Calculated properties

We ran PBEsol (partly with r²SCAN force constants) + T-matrix and Boltzmann transport on Co on Si's site in 4H-SiC (P63mc) (4H polytype, hexagonal (h) Si site, charge -2, 3 unpaired electrons, no free-carrier scattering, 1e20 defects/cm³, averaged over directions) (remark: the same calculation in r2SCAN missed its lab check on dopants that give free carriers; the defect's scattering is probably a little low; leaves out scattering by the defect's spin or reorientation; from a small supercell, whose images affect the defect strongly) and found that its lattice thermal conductivity at 300 K (with only the defect's force-constant change) is 286 W/(m K).